* cadmium cyanamide [#166]: PET-OMAD-S (machine-learned potential) ΔEf 0.03 eV per atom
* Sr2AgMg [#38]: SevenNet-l3i5 (machine-learned potential) ΔEf -0.17 eV per atom
* In2PSb [#12]: LDA (remark: doubtful: it includes the strain energy of another functional's geometry) ΔEf -0.01 eV per atom
* HfZrMoPd [#99]: r2SCAN ΔEf -0.44 eV per atom
* Al3As2Sb [#119]: SCAN (remark: doubtful: it includes the strain energy of another functional's geometry) ΔEf -0.45 eV per atom
* Sr4SSe3 [#123]: r2SCAN ΔEf -2.39 eV per atom
* Ag2HfI6 [#148]: r2SCAN (remark: doubtful: it includes the strain energy of another functional's geometry) ΔEf -0.86 eV per atom
* KAuF6 [R-3m]: LDA ΔEf -1.71 eV per atom
* ScZrSi2As2 [#99]: r2SCAN+SOC ΔEf -0.72 eV per atom
* magnesium germanium nitride [#122]: PBEsol ΔEf -0.65 eV per atom
* BeZn3S4 [P-43m]: LDA ΔEf -0.96 eV per atom
* SnGeSTe [Pm]: rev-vdW-DF2 ΔEf -0.29 eV per atom